Calculated properties

r2SCAN+U gives Br6 Ce1 Cs2 K1 (Fm-3m) a local magnetic moment on Ce of 1.00 Bohr magnetons.

r²SCAN gives Co14NiPt (Amm2) a local magnetic moment on Ni of 0.77 Bohr magnetons and a local magnetic moment on Pt of 0.39 Bohr magnetons.

r²SCAN gives Fe2 Ge7 U3 (Cmmm) a local magnetic moment on Fe of -1.62 Bohr magnetons.

r2SCAN+U gives K2 Np1 O4 Sr1 (P2/m) a local magnetic moment on Np of 2.59 Bohr magnetons.

r²SCAN gives Fe2 Ni1 (P-3m1) a local magnetic moment on Fe of 2.92 Bohr magnetons and a local magnetic moment on Ni of 0.80 Bohr magnetons.

r²SCAN gives Co2 Fe7 Sc3 (R-3m) a local magnetic moment on Co of 1.86 Bohr magnetons.

r²SCAN gives Al1 Ni1 Ti2 (P4/mmm) a local magnetic moment on Ni of 0.23 Bohr magnetons.

r²SCAN predicts that Co1 Cu1 Ti2 (Fm-3m) has a local magnetic moment on Ti of -0.48 Bohr magnetons, a local magnetic moment on Co of 1.56 Bohr magnetons and a local magnetic moment on Cu of -0.08 Bohr magnetons.

r2SCAN+rVV10 gives Ag2 Ba1 S1 Se3 V1 (P1) a local magnetic moment on V of 1.04 Bohr magnetons and a local magnetic moment on S of -0.04 Bohr magnetons.

r²SCAN predicts that YHfCu2Ga2 (P-6m2) has a local magnetic moment on Y of 0.14 Bohr magnetons, a local magnetic moment on Hf of 0.13 Bohr magnetons and a local magnetic moment on Cu of 0.03 Bohr magnetons.

r2SCAN+rVV10 gives Br7 Pu3 Te1 (P3m1) a local magnetic moment on Pu of 4.82 Bohr magnetons and a local magnetic moment on Te of -0.12 Bohr magnetons.

r2SCAN+U+rVV10 predicts that Br6 Na1 V2 (C2/m) has a local magnetic moment on V of 2.25 Bohr magnetons.

r2SCAN+U+rVV10 predicts that C4H20MnN4O18V6 (P-1) has a local magnetic moment on Mn of 4.14 Bohr magnetons.

r2SCAN+U predicts that BiCu3Cr4O12 (Im-3) has a local magnetic moment on Cu of -0.65 Bohr magnetons, a local magnetic moment on Cr of 2.00 Bohr magnetons and a local magnetic moment on O of -0.14 Bohr magnetons.

r2SCAN+rVV10 gives Na3 Se6 U1 Y2 (C2/m) a local magnetic moment on U of 2.68 Bohr magnetons.

r2SCAN+U predicts that Cu1 F6 Mg2 (Cmce) has a local magnetic moment on Cu of 0.80 Bohr magnetons.